Calculated properties

PET-OMAD-S (machine-learned potential) gives a (110)-oriented surface of magnesium gallium nitride (Mg4Ga2N) (space group I4_1/amd) (6.0 Å film) a surface energy of 1.10 J m⁻². DFT-HSE06 gives the (11-20) surface of GeSi5C2 (space group P3m1) (6.7 Å film) (remark: doubtful: this k-mesh is coarse for a metal) a CBM depth below vacuum of 4.39 eV. DFT-PBEsol gives a neutral Ba-on-Mn antisite in Ba2MnZn2As2O2 (space group I4/mmm) (36-atom cell) an average outward displacement of the defect's nearest neighbors of 0.241 Å and a maximum host-atom displacement of 0.273 Å. PET-OMat-S (machine-learned potential) predicts that Ru substituting for Co in CoPt6In (space group Pmmm) (1 in 4) has a substitution energy of 0.47 eV. r²SCAN+D3(BJ) gives a sheet of TiCl2 (space group R3m) (3 layers) a CBM depth below vacuum of 3.44 eV. DFT (LDA) predicts that Sn at the Al position (SnAl) (site 1 of 2) in indium aluminum arsenide (In2AlAs3) (space group Pm) (1 in 4) has a calculated E_LUMO − E_HOMO of 0.000 eV. HISS predicts that a (11-20)-oriented surface of rubidium erbium oxide (RbErO2) (space group R-3m) (3.4 Å film) has a CBM depth below vacuum of 1.14 eV. DFT-r2SCAN predicts that gold antimonide (Au3Sb2) (space group P2_1/c) has an electronic density of states near the Fermi level (within about 0.4 eV) of 0.338 states/eV per atom. DFT-PBEsol gives barium magnesium lead germanide (Ba4Mg4Pb3Ge) (space group I4mm) a calculated E_gap of 0.00 eV. r²SCAN+D3(BJ)-ATM gives a (100)-oriented surface of zirconium tin oxide (ZrSnO4) (space group I-4m2) (7.9 Å film) a surface energy of 1.23 J m⁻². DFT-r2SCAN gives the (100) surface of YRuSn3 (space group I4mm) (4.7 Å film) a calculated E_gap of 0.00 eV. r²SCAN+rVV10 gives Ag at the Ru position (AgRu) in barium zirconium ruthenium oxide (Ba3ZrRu2O9) (space group P6_3/mmc) (1 in 4) a substitution energy of 4.08 eV.